Computed values

1. zirconium ruthenium tantalum nitride (ZrRu2TaN4) [P2/m, #10]: PBEsol+DMFT largest lasting moment of a d shell in the paramagnet 0.129 μB, largest instantaneous moment of a d shell 1.342 μB, mass enhancement of the quasiparticles 1.083